Within r2SCAN, KBaSb (F-43m) is found to have a calculated width of the largest electronic gap close to EF of 1.586 eV and a calculated energy gap between occupied and unoccupied states of 1.586 eV.